- O_i defect in a TiN(001)/a-SiO2/TiN(001) capacitor stack with an added O areal density of 1.7 nm⁻², 1.8 Å from the electrode's outer plane at interface 2, 8.6×10¹³ per cm²: LAK (remark: one site in one model) change in the electrode's Bader electron count caused by the defect -1.31, Bader charge of the O atom -1.46 e
- oxygen vacancy in TiN(001)/m-HfO2(010)/TiN(001) stack with oxygen content raised by 7.5 atoms per nm², 1.6 Å from the electrode's outer plane at interface 1, at a site bonded to 1 Hf + 1 Ti, 9.4×10¹³ per cm²: DFT-r2SCAN (remark: one site in one model; only metastable here) change in the electrode's Bader electron count caused by the defect 0.87, shortest cross-vacancy distance d_Ti–Hf 3.71 Å
- N_O in a-HfO2 between platinum electrodes with (111) surfaces, 0.9 Å from the electrode's outer plane at interface 1, at a site bonded to 2 Hf + 1 Pt, 9.9×10¹³ per cm²: LAK (remark: one site in one model; the defect moves or rebonds away from this site; run without spin) change in the electrode's Bader electron count caused by the defect -0.08, Bader charge of the N atom -0.97 e
- F interstitial in an Ru(0001)-electroded amorphous Al2O3 stack, 2.2 Å from the electrode's outer plane at interface 1, 10.5×10¹³ per cm²: DFT-r2SCAN (remark: one site in one model) change in the electrode's Bader electron count caused by the defect -0.62, nearest-neighbor distance of the F atom, to Al 1.76 Å, Bader charge of the F atom -0.86 e
- Ti on Hf's site in a stack of amorphous HfO2 and amorphous SiO2 between TiN(001) electrodes with 1.7 more O per nm², 2.1 Å from the electrode's outer plane at interface 1 (with the amorphous HfO2), at a site bonded to 1 N + 6 O, 8.6×10¹³ per cm²: DFT-HSE06 (remark: one site in one model) change in the electrode's Bader electron count caused by the defect -0.19, Bader charge of the Ti atom 2.21 e
- Al on Hf's site in a stack of amorphous HfO2 between W(110) electrodes with 6.2 more O per nm², 3.1 Å from the electrode's outer plane at interface 1, in the amorphous HfO2, at a site bonded to 7 O, 8.8×10¹³ per cm²: DFT-r2SCAN (remark: one site in one model) change in the electrode's Bader electron count caused by the defect -0.36, nearest-neighbor distance of the Al atom, to O 1.85 Å, Bader charge of the Al atom 2.59 e
- an O vacancy in a stack of monoclinic ZrO2(010) between TiN(001) electrodes with 5.5 more O per nm², 2.0 Å from the electrode's outer plane at interface 1, at a site bonded to 1 Ti + 2 Zr, 9.2×10¹³ per cm²: DFT-HSE06 (remark: one site in one model; the defect moves or rebonds away from this site; includes another atom's leaving its site) change in the electrode's Bader electron count caused by the defect 1.12
- oxygen vacancy in a stack of a-Al2O3 between two TiN(001) electrodes, 5.3 Å from the electrode's outer plane at interface 2, in the amorphous Al2O3, at a site bonded to 3 Al, 8.6×10¹³ per cm²: LAK (remark: one site in one model; unstable Bader basins) change in the electrode's Bader electron count caused by the defect -0.03
- La on Al's site in a stack of amorphous Al2O3 between TaN(001) electrodes with 4.8 more O per nm², 2.6 Å from the electrode's outer plane at interface 1, at a site bonded to 4 O, 8.0×10¹³ per cm²: DFT-HSE06 (remark: one site in one model) change in the electrode's Bader electron count caused by the defect 0.06, Bader charge of the La atom 2.16 e
- C on O's site in a stack of orthorhombic Hf0.5Zr0.5O2 between TiN(111) electrodes with 5.6 more O per nm², 1.4 Å from the electrode's outer plane at interface 2, at a site bonded to 3 Ti + 1 Zr, 6.3×10¹³ per cm²: DFT-HSE06 (remark: one site in one model; run without spin) change in the electrode's Bader electron count caused by the defect -0.57, Bader charge of the C atom -1.95 e
- N on O's site in a stack of orthorhombic Hf0.5Zr0.5O2 between W(001) electrodes with 6.0 more O per nm², 1.3 Å from the electrode's outer plane at interface 2, at a site bonded to 1 Hf + 2 W, 7.5×10¹³ per cm²: DFT-PBEsol (remark: one site in one model) change in the electrode's Bader electron count caused by the defect -0.19, Bader charge of the N atom -1.41 e
- La on Al's site in a stack of amorphous Al2O3 between Mo(110) electrodes with 6.2 more O per nm², 5.5 Å from the electrode's outer plane at interface 1, in the amorphous Al2O3, at a site bonded to 5 O, 8.9×10¹³ per cm²: LAK (remark: one site in one model; the defect moves or rebonds away from this site; another charge is nearly as low) change in the electrode's Bader electron count caused by the defect -0.26, Bader charge of the La atom 2.24 e
- O interstitial in an Pt(111)-electroded amorphous ZrO2 stack, 1.1 Å from the electrode's outer plane at interface 1, 9.9×10¹³ per cm²: LAK (remark: one site in one model; run without spin) change in the electrode's Bader electron count caused by the defect -1.02, Bader charge of the O atom -1.05 e
- C on O's site in a stack of monoclinic HfO2(001) between TaN(001) electrodes, 2.2 Å from the electrode's outer plane at interface 1, at a site bonded to 2 Hf + 1 Ta, 7.5×10¹³ per cm²: DFT-r2SCAN (remark: one site in one model) change in the electrode's Bader electron count caused by the defect -0.61, nearest-neighbor distance of the C atom, to Ta 1.95 Å, Bader charge of the C atom -1.89 e
- V_O in an a-SiO2 stack with Ru(0001) electrodes on both sides and 1.1 excess O/nm², 2.0 Å from the electrode's outer plane at interface 1, at a site bonded to 1 Ru + 1 Si, 10.5×10¹³ per cm²: LAK (remark: one site in one model) change in the electrode's Bader electron count caused by the defect 0.53
- Al_Hf substitutional defect in the Mo(110)/m-HfO2(010)/Mo(110) heterostructure, 2.9 Å from the electrode's outer plane at interface 1, at a site bonded to 1 Mo + 5 O, 9.4×10¹³ per cm²: DFT-PBEsol (remark: one site in one model; includes another atom's leaving its site) change in the electrode's Bader electron count caused by the defect -0.41, Bader charge of the Al atom 2.52 e
- oxygen vacancy defect in an amorphous Al2O3 capacitor with top and bottom W(110) electrodes, 7.2 Å from the electrode's outer plane at interface 1, in the amorphous Al2O3, at a site bonded to 3 Al, 8.8×10¹³ per cm²: DFT-HSE06 (remark: one site in one model; unstable Bader basins) change in the electrode's Bader electron count caused by the defect 0.02
- C_O substitution in the TaN(001)/amorphous SiO2/TaN(001) sandwich containing 4.0 extra O per nm², 2.3 Å from the electrode's outer plane at interface 1, at a site bonded to 1 Si + 1 Ta, 8.0×10¹³ per cm²: DFT-HSE06 (remark: one site in one model) change in the electrode's Bader electron count caused by the defect -0.23, Bader charge of the C atom -1.70 e
- Al on Hf's site in a stack of monoclinic HfO2(001) between TaC(001) electrodes, 2.2 Å from the electrode's outer plane at interface 1, at a site bonded to 1 C + 5 O, 7.5×10¹³ per cm²: DFT-PBEsol (remark: one site in one model) change in the electrode's Bader electron count caused by the defect -0.20, Bader charge of the Al atom 2.49 e
- O interstitial in an Pt(111)-electroded amorphous Al2O3 stack, 1.5 Å from the electrode's outer plane at interface 2, 9.9×10¹³ per cm²: DFT-r2SCAN (remark: one site in one model) change in the electrode's Bader electron count caused by the defect -1.05, nearest-neighbor distance of the O atom, to Al 1.78 Å, Bader charge of the O atom -1.17 e
- Cl_O substitution in the Ti3AlC(001)/amorphous HfO2/Ti3AlC(001) sandwich, 1.9 Å from the electrode's outer plane at interface 1, at a site bonded to 1 Al + 2 Hf, 7.2×10¹³ per cm²: LAK (remark: one site in one model) change in the electrode's Bader electron count caused by the defect 0.20, Bader charge of the Cl atom -0.89 e